At the HISS level, O on C's site next to Sc on Si's site in 4H-SiC in P63mc (on the hexagonal site of C and the quasi-cubic site of Si, net spin 0 μB at charge +1 and 1 μB at charge 0) (remark: this method missed its lab check) shows an E(+1/0) - E_VBM of 2.78 eV and an E_CBM - E(+1/0) of 0.90 eV.
According to CCSD(T)//ωB97X-D3(BJ), the gas-phase ligand exchange GeCl4 + SiF4 → GeCl3F + SiClF3 (remark: not checked against measurements; its basis overbinds saddles with such heavy atoms, so the barrier is probably too low) has a ΔH‡ (298 K, singlet path, vs. separated reactants) of 185.6 kJ/mol.
At the PBEsol on HSE06 geometries level, the As_Ge–F_O center in argutite (GeO2) (charge +1, spin 1/2, about Cs symmetry, nucleus: F with 2 Ge at 1.92 to 1.98 Å, part of the defect, 2.25 Å from the atom with the most spin) (remark: this charge is never the stable one) shows a local spin population from Voronoi analysis of 0.059 electrons.
According to HSE06 hybrid DFT, the Si_Y–Zr_Y center in C-type Y2O3 (charge +1, spin 1/2, on the Y site with 6 O at a mean 2.28 Å and the Y site with 6 O at a mean 2.28 Å, about C1 symmetry, nucleus: Zr with 6 O at 2.05 to 2.76 Å, part of the defect and with the most spin) (remark: hardly checked against measurements for such a metal; this charge is never the stable one; much of the isotropic part may be the PAW potential's error; the isotropic part is numerically unsure by about 3 MHz; the orbital term is left out, and may be large; the isotropic part lacks core polarization) has a ⁹¹Zr Fermi contact term A_iso of -135 MHz.
According to PBEsol on r²SCAN geometries, one Sb interstitial in carbon-doped oxide (SiCOH) with a methyl-to-Si ratio of 1/3 (Fermi level at mid-gap) (remark: not checked against measurements; the glass is a bond-switching model) has a minimum-energy charge state q of 0.00 e.
At the RPBE on r²SCAN+rVV10 geometries level, a shorted capacitor of wurtzite Al0.67Sc0.33N (0001) between Mo(110) electrodes (8 cation planes thick, ordered alloy with zigzag chains of the rarer cation, bcc Mo strained to fit the film, single domain, with Y in place of all the outermost cations at its top interface) (remark: not checked against measurements; an interface reacted; an energy is sensitive to spin) shows a net energy change on reversing the polarization from down to up of 0.19 J m⁻².
According to harmonic transition-state theory on rev-vdW-DF2, the reaction Ru(dmbd)(CO)3* → Ru(CH3C(CH2)C(CH2)CH2)(CO)3* + H* on Ru(10-15) (dmbd: 2,3-dimethylbutadiene) (remark: this method missed its lab check on barriers; it probably has a faster way to split) has a 200 °C forward rate constant, log10(k/s⁻¹) of 9.3, a 300 °C forward rate constant, log10(k/s⁻¹) of 9.9, a 400 °C forward rate constant, log10(k/s⁻¹) of 10.3 and a 300 °C reverse rate constant per site at unit coverages, log10(k/s⁻¹) of 6.7.
At the DFT-LDA level, tetragonal (P42/nmc) HfO2 with Ca on 3.12% of the cation sites, compensating vacancies on 1.56% of the O sites and uncompensated vacancies on 3.12% of the O sites (stress-free, one quasi-random Hf31CaO61 cell) (remark: not checked against measurements; the tetragonal cell is distorted, and is tetragonal only on average) shows a mean high-frequency relative permittivity of 5.58.